orthorhombic LiCaSb (space group Pnma, No. 62); r²SCANh, of the electrons alone, at long wavelengths; birefringence: 0.037; refractive index: 2.928
Ti3SnO8 (space group Cmmm); r²SCANh, of the electrons alone, at long wavelengths; birefringence: 0.210; refractive index: 2.368
monoclinic Sr₂TmBiO₆ (space group P2₁/c, No. 14); r²SCANh, of the electrons alone, at long wavelengths; birefringence: 0.009; refractive index: 1.987
LiMnTiO4 (space group C2/c); HSE06, on the structure from r²SCAN, of the electrons alone, at long wavelengths; birefringence: 0.184; refractive index: 2.095
monoclinic GaAl₂P₃ (space group Cc, No. 9); r²SCANh, of the electrons alone, at long wavelengths; birefringence: 0.003; refractive index: 2.767
Tb2Sn2O7 (space group Fd-3m); r²SCANh, of the electrons alone, at long wavelengths; birefringence: 0.000; refractive index: 1.968
chalcopyrite cadmium silicon arsenide; r²SCANh, of the electrons alone, at long wavelengths; birefringence: 0.020; refractive index: 3.243
rhombohedral CsErS₂ (space group R3̄m, No. 166); HSEsol, of the electrons alone, at long wavelengths; birefringence: 0.110; refractive index: 2.156
rhombohedral Mg₃MoO₆ (space group R3, No. 146); r²SCAN, of the electrons alone, at long wavelengths; birefringence: 0.023; refractive index: 2.062
tetragonal CuZn₂AlS₄ (space group I4̄2m, No. 121); r²SCAN, of the electrons alone, at long wavelengths; birefringence: 0.011; refractive index: 2.391
LaTiO2N (space group I212121); r²SCAN, of the electrons alone, at long wavelengths; birefringence: 0.449; refractive index: 2.777
monoclinic SbB₃O₆ (space group C2, No. 5); r²SCAN, of the electrons alone, at long wavelengths; birefringence: 0.196; refractive index: 1.802
powellite (calcium molybdate); r²SCANh, of the electrons alone, at long wavelengths; birefringence: 0.001; refractive index: 1.900; vs observed: size of the birefringence = 0.011 (powellite, at 589 nm), refractive index = 1.974 (powellite, tetragonal, at 589 nm)
tetragonal HgAl₂S₄ (space group I4̄, No. 82); r²SCAN, of the electrons alone, at long wavelengths; birefringence: 0.088; refractive index: 2.293
cubic Ba₂HfTiO₆ (space group Fm3̄m, No. 225); HSE06, of the electrons alone, at long wavelengths; birefringence: 0.000; refractive index: 2.159
triclinic Zn₃ScMo₂O₈ (space group P1̄, No. 2); HSE06, on the structure from r²SCAN+U, of the electrons alone, at long wavelengths; birefringence: 0.325; refractive index: 2.191
orthorhombic MgVO₃ (space group Cmcm, No. 63); HSE06, on the structure from r²SCAN+U, of the electrons alone, at long wavelengths; birefringence: 0.147; refractive index: 1.729
monoclinic LiZnBO₃ (space group Cc, No. 9); r²SCANh, of the electrons alone, at long wavelengths; birefringence: 0.065; refractive index: 1.694
monoclinic Ag₂InGaO₄ (space group C2/m, No. 12); r²SCANh, of the electrons alone, at long wavelengths; birefringence: 0.088; refractive index: 2.235
tetragonal MgHgCd₂Se₄ (space group I4̄2m, No. 121); HSEsol, of the electrons alone, at long wavelengths; birefringence: 0.012; refractive index: 2.491
calcite calcium carbonate; r²SCAN, of the electrons alone, at long wavelengths; birefringence: 0.171; refractive index: 1.620; vs observed: size of the birefringence = 0.17 (calcite, at 589 nm), refractive index = 1.601 (calcite, at 589 nm, single value for anisotropic crystal)
α-aluminum oxide (space group R3̄c, No. 167); PBE0, of the electrons alone, at long wavelengths; birefringence: 0.006; refractive index: 1.740; vs observed: size of the birefringence = 0.008 (corundum, single crystal, visible), refractive index = 1.76 (corundum, average value)
triclinic LuMoO₄ (space group P1̄, No. 2); r²SCAN0, of the electrons alone, at long wavelengths; birefringence: 0.441; refractive index: 2.156
orthorhombic CaRh₂O₄ (space group Pnma, No. 62); r²SCAN0, of the electrons alone, at long wavelengths; birefringence: 0.179; refractive index: 2.391
BaZr2O5 (space group Pnma); r²SCANh, of the electrons alone, at long wavelengths; birefringence: 0.011; refractive index: 1.951
Li5Ni5Sn2O12 (space group C2); HSE06, on the structure from r²SCAN+U, of the electrons alone, at long wavelengths; birefringence: 0.238; refractive index: 2.143
tetragonal Ag₂MnSnS₄ (space group I4̄, No. 82); HSE06, on the structure from r²SCAN, of the electrons alone, at long wavelengths; birefringence: 0.016; refractive index: 2.412
tetragonal ScInS₃ (space group I4₁/amd, No. 141); r²SCAN, of the electrons alone, at long wavelengths; birefringence: 0.018; refractive index: 2.517
tetragonal Rb₃PtO₄ (space group I4/mmm, No. 139); HSE06, on the structure from r²SCAN, of the electrons alone, at long wavelengths; birefringence: 0.588; refractive index: 1.995
tetragonal Sr₂AlTaO₆ (strontium aluminum tantalate) (space group P4/mmm, No. 123); r²SCAN0, of the electrons alone, at long wavelengths; birefringence: 0.014; refractive index: 1.948
Ba8Mn8O21 (space group Pm); HSE06, on the structure from r²SCAN+U, of the electrons alone, at long wavelengths; birefringence: 0.151; refractive index: 2.191
orthorhombic Li₄SnSe₄ (space group Pnma, No. 62); r²SCAN, of the electrons alone, at long wavelengths; birefringence: 0.190; refractive index: 2.203